Compound & Space group & Functional & Result \\
\hline
yttrium copper telluride YCu3Te3 & R-3 & r2SCAN meta-GGA & volume 23.9 Å³/atom \\
cesium protactinium iodide CsPaI6 & I4_1 & DFT (PBE) & volume 77.7 Å³/atom \\
Sc2TcO5 & P42/m & r2SCAN meta-GGA & density 4.83 g/cm³; energy above competing phases 60 meV/atom; cohesive energy 6.54 eV/atom \\
potassium platinum fluoride K35PtF39 & P4/m & r²SCAN+rVV10 & formation energy -2.87 eV/atom \\
ScNbB3 & Cmcm & r2SCAN meta-GGA & shear modulus 211 GPa; Young's modulus 485 GPa \\
MoScIBr5 & Pmma & r²SCAN+U+rVV10 & formation energy -1.31 eV/atom \\
Cs3Si3P5 & Pmm2 & HSEsol & volume 26.4 Å³/atom \\
Sc2InGa intermetallic & Fm-3m & the RPA on formation and cohesion (on PBEsol's orbitals) & cohesive energy by the RPA 3.56 eV per atom \\